Calculated properties

crystal & symmetry & system & method & result \\
\hline
Ru$_5$PdSi$_4$ & P4/mmm & - & r2SCAN & density of states N(E) averaged over approximately E$_F$ ± 0.2 eV 0.608 states/eV per atom \\
BiTeO & I4/mmm & at the lattice parameters of BiSeO & r2SCAN & density of states N(E) averaged over approximately E$_F$ ± 0.2 eV 0.066 states/eV per atom \\
Ti2AuC & R-3m & - & HSE06 & density of states N(E) averaged over approximately E$_F$ ± 0.2 eV 0.560 states/eV per atom; Fermi velocity averaged over the Fermi surface 3.573 10⁵ m/s \\
Ti5Ru & Cmmm & - & LDA & density of states N(E) averaged over approximately E$_F$ ± 0.2 eV 1.299 states/eV per atom \\
Ti$_2$AgAl$_3$ & P3m1 & - & HSE06 & density of states N(E) averaged over approximately E$_F$ ± 0.2 eV 0.449 states/eV per atom; arithmetic mean of the Voigt and Reuss shear moduli 44.84 GPa; Young's modulus E in the Hill approximation 117.6 GPa; elastic constant C$_{11}$ 158.9 GPa; elastic constant C$_{12}$ 87.42 GPa; elastic constant C$_{13}$ 51.55 GPa \\
VW$_2$CN$_2$ & C2 & at 5 GPa & LDA & density of states N(E) averaged over approximately E$_F$ ± 0.2 eV 0.344 states/eV per atom \\
Zn$_3$SnS$_2$Se$_2$ & Cmmm & - & r2SCAN+SOC & density of states N(E) averaged over approximately E$_F$ ± 0.2 eV 0.149 states/eV per atom \\
CuRh$_2$Zn & I-4m2 & - & LDA & density of states N(E) averaged over approximately E$_F$ ± 0.2 eV 1.254 states/eV per atom; Fermi velocity averaged over the Fermi surface 1.940 10⁵ m/s; highest spin moment of any atom 0.000 Bohr magnetons \\